Computed values

hybrid DFT (HSE06) run on Mg4GaSn5 (P4/mmm), (110) surface, 9.4 Å film (remark: doubtful: it includes the strain energy of another functional's geometry) finished: specific surface energy = 0.44 J m-2
LAK run on beryllium hafnium silicide BeHfSi (P6₃/mmc), (112̄0) face, film thickness 3.7 Å (remark: doubtful: it includes the strain energy of another functional's geometry) finished: specific surface energy = 2.32 J m-2
hybrid DFT (HSE06) run on tetragonal molybdenum monoboride, (100) face, film thickness 6.2 Å (remark: doubtful: it includes the strain energy of another functional's geometry) finished: specific surface energy = 4.02 J m-2
DFT-PBEsol run on CaPtAl intermetallic (P4/nmm), (100) face, film thickness 6.3 Å finished: specific surface energy = 1.14 J m-2
r²SCAN+SOC run on zirconium titanium nitride Zr₂TiN (Immm), (010) face, film thickness 6.1 Å finished: specific surface energy = 1.91 J m-2
PET-OMat-S (machine-learned potential) run on ordered Hf₀.₂Zr₀.₈C (I4/mmm), (110) face, film thickness 9.3 Å finished: specific surface energy = 1.61 J m-2
DFT-PBEsol run on In3Al2N2P3 (Imm2), (010) surface, 3.8 Å film finished: specific surface energy = 0.74 J m-2
HSEsol run on Sc₂Pt₅Zn intermetallic (Pbam), (100) face, film thickness 11.1 Å (remark: doubtful: it includes the strain energy of another functional's geometry) finished: specific surface energy = 2.31 J m-2
DFT (r2SCAN) run on CoPdNi₂ intermetallic (I4̄m2), (100) face, film thickness 5.4 Å (remark: doubtful: it includes the strain energy of another functional's geometry) finished: specific surface energy = 2.12 J m-2
MACE-MPA-0 (machine-learned potential) run on ScPtNiGa intermetallic (P6̄m2), (112̄0) face, film thickness 10.4 Å finished: specific surface energy = 1.38 J m-2
SevenNet-0 (machine-learned potential) run on FeCo₃Ni₂ intermetallic (P3m1), (112̄0) face, film thickness 4.9 Å finished: specific surface energy = 2.19 J m-2
DFT (r2SCAN) run on Ag₂SnSSe₂ (Cmc2₁), (010) face, film thickness 7.2 Å finished: specific surface energy = 0.17 J m-2